Formula & Space group & System & Method & Remark & Result \\
\hline
CaMg6Y & P4/mmm & - & PBEsol & - & density of states within about 0.4 eV of the Fermi energy 0.757 states/eV per atom \\
Cr3Se4 & P-1 & neutral point defect V_Se (4-fold site), supercell size: 28 atoms & MS0 & - & density of states within about 0.4 eV of the Fermi energy 0.307 states/eV per atom; total magnetic moment per cell 0.021 μB; largest on-site spin moment 3.457 μB \\
Ru2Ni2Cu & I4/mmm & - & PET-OMat-S (machine-learned potential) & without LO-TO splitting & highest optical phonon frequency at Γ 266 cm-1 \\
Hg4TeSO8 & P2 & - & r²SCAN+D3(BJ) & - & mean layer spacing 4.565 Å \\
stannite Cu2ZnGeSe4 & I-42m & Nb substituting for Cu, 1 in 8 & vdW-DF3-opt2 & doubtful: it includes the strain energy of another functional's geometry & substitutional energy 1.00 eV \\
SrMgSc2Au4 & R-3m & Ti substituting for Sc, 1 in 8 & r2SCAN & - & density of states within about 0.4 eV of the Fermi energy 0.597 states/eV per atom \\
SnGe3 & Cmcm & (001) surface, 8.3 Å film, hydrogen-capped & optB88-vdW & - & surface energy referenced to the bulk and molecular H2 0.384 J/m² \\
Ti2CuAl3 & P3m1 & - & PBEsol & - & density of states within about 0.4 eV of the Fermi energy 0.709 states/eV per atom \\
NaFeGe2O6 & C2/c & (001) surface, 10.5 Å film & MS1 & not the ground state & ionization energy 6.46 eV \\
Ba2Ag3GaSn4 & P-4m2 & point defect Cd_Ag (4-fold site), 1 of 12 replaced & r²SCAN+SOC & doubtful: it includes the strain energy of another functional's geometry & substitutional energy -0.23 eV \\
In2AlTeSe2 & Cm & - & HSE06+D3 & - & theoretical band-gap energy 1.56 eV \\
Au5Ag & P4/mmm & neutral point defect V_Au (site 2 of 3), supercell size: 24 atoms & r2SCAN & - & mean radial displacement of the defect's first coordination shell (positive outward) -0.044 Å; maximum host-atom displacement 0.071 Å \\
Rh3Sn4 & R-3m & (10-11) slab, 7.0 Å thick film & vdW-DF-C09 & - & density of states within about 0.2 eV of the Fermi energy 0.594 states/eV per atom \\
Ca5Zn4Ge & P4/mmm & - & r2SCAN & - & density of states within about 0.2 eV of the Fermi energy 0.598 states/eV per atom \\
TiNbCo2Cu & Pmc21 & - & r2SCAN & - & density of states within about 0.4 eV of the Fermi energy 0.777 states/eV per atom; Hill-averaged shear modulus GH 68.14 GPa; Young's modulus (Voigt–Reuss–Hill average) 182.1 GPa; νH 0.337; longitudinal sound velocity vl (polycrystalline) 5.891 km s⁻¹; isotropic aggregate VS 2.924 km s⁻¹ \\
Ni3Cu2 & R-3m & (10-11) surface, 8.5 Å film & r2SCAN & - & specific surface energy 2.22 J/m² \\
fcc RuH & - & point defect Fe_Ru, 1 of 16 replaced & PBEsol & - & density of states within about 0.4 eV of the Fermi energy 0.594 states/eV per atom; spin polarization near EF 1.73 %; total magnetic moment per cell 2.103 μB; largest on-site spin moment 1.856 μB \\
SrCa3Ge2 & Pmc21 & (110) surface, 8.5 Å film & r2SCAN & - & ionization energy 2.51 eV \\
MgYAu4Zn2 & - & thin (11-20)-oriented layer, film thickness ~9 Å & r2SCAN & - & density of states within about 0.2 eV of the Fermi energy 0.435 states/eV per atom \\
In3Se4 & C2/m & - & rev-vdW-DF2 & - & density of states within about 0.4 eV of the Fermi energy 0.188 states/eV per atom \\
Rb4Al2InGa3 & Cm & - & PET-OMat-S (machine-learned potential) & - & E_f -0.06 eV/atom \\
PuRh2 & Fd-3m & neutral point defect V_Pu, supercell size: 24 atoms & AM05 & - & density of states within about 0.4 eV of the Fermi energy 2.190 states/eV per atom; spin polarization near EF 76.69 %; total magnetic moment per cell 31.04 μB; largest on-site spin moment 4.875 μB \\
Si-III & - & point defect Bi_Si, 1 of 64 replaced & PBEsol & - & substitutional energy 1.26 eV \\
Fe8Ga & I4/mmm & (110) slab, 11.9 Å thick film & PBEsol & - & specific surface energy 3.03 J/m² \\